Simulation summary

r²SCAN predicts that a (221)-oriented surface of potassium hafnium oxide K2HfO3 [Cmcm] has a surface energy of 0.62 J/m2.
r²SCAN predicts that a (021)-oriented surface of potassium tin sulfide K2Sn2S5 [C2/c] has a surface energy of 0.21 J/m2.
r²SCAN predicts that a (310)-oriented surface of calcium hafnium oxide CaHfO3 [Im-3] has a surface energy of 1.46 J/m2.
r²SCAN predicts that the (001) surface of CdZn3In2Al2As4S4 [P1] has a surface energy of 0.55 J/m2.
r²SCAN gives a (111)-oriented surface of Ni-Ga compound Ni7Ga [Fm-3m] a surface energy of 1.94 J/m2.
r2SCAN+rVV10 gives a (010)-oriented surface of K19BaO(CN2)8F3 [Cm] a surface energy of 0.33 J/m2.
r²SCAN predicts that the (0001) surface of LaYI3Br3 [R3] has a surface energy of 0.02 J/m2.
r2SCAN+rVV10 predicts that a (130)-oriented surface of barium bismuth oxide Ba3Bi2O [Cmcm] has a surface energy of 0.50 J/m2.
r2SCAN+rVV10 gives a (001)-oriented surface of lutetium scandium antimonide LuScSb2 [I4_1/amd] a surface energy of 0.77 J/m2.
r²SCAN predicts that a (121)-oriented surface of scandium titanium nickel silicide ScTiNiSi2 [Pmmn] (ISPIN = 1) has a surface energy of 1.74 J/m2.
r²SCAN predicts that the (01-2) surface of La16TbIr15O48 [P1] (remark: may be polar) has a surface energy of 1.47 J/m2.
r²SCAN predicts that the (100) surface of Sr7Sn23Sb2O32 [P1] has a surface energy of 0.37 J/m2.
r²SCAN gives a (0001)-oriented surface of indium titanium nitride InTi4N3 [P6_3/mmc] a surface energy of 1.78 J/m2.
r²SCAN gives the (01-12) surface of Zn2Sc3In5Sn2O18 [P3] a surface energy of 1.36 J/m2.
r2SCAN+rVV10 gives a (100)-oriented surface of ordered Sn0.125Ge0.875 [P-43m] a surface energy of 1.14 J/m2.
r²SCAN gives the (001) surface of inverse spinel CuGa2O4 [Imma] (remark: may be polar) a surface energy of 1.52 J/m2.
r²SCAN predicts that a (001)-oriented surface of La2Lu3YMoSb2 [Amm2] has a surface energy of 0.99 J/m2.
r²SCAN gives a (40-1)-oriented surface of Hf-Au-Sn compound Hf3Au4Sn4 [Cm] (remark: may be polar) a surface energy of 1.30 J/m2.
r2SCAN+rVV10 gives a (112)-oriented surface of Ba5Ge2N6 [C2/c] (remark: perhaps lowered by a distortion) a surface energy of 0.82 J/m2.
r2SCAN+rVV10 predicts that a (130)-oriented surface of thallium vanadium oxide TlVO3 [Pbcm] has a surface energy of 0.43 J/m2.
r²SCAN gives a (10-11)-oriented surface of Li3Ta8Co8Ga3Sn5 [R3m] (ISPIN = 1) (remark: may be polar) a surface energy of 2.06 J/m2.
r2SCAN+rVV10 gives a (100)-oriented surface of Ge2WO2F6 [Pc] (remark: perhaps lowered by a distortion) a surface energy of 0.50 J/m2.
r2SCAN+rVV10 predicts that a (001)-oriented surface of Zn4Sb2Te3 [P-4m2] has a surface energy of 0.49 J/m2.
r2SCAN+rVV10 gives the (101) surface of MgCdIn2I6 [P21/m] a surface energy of 0.21 J/m2.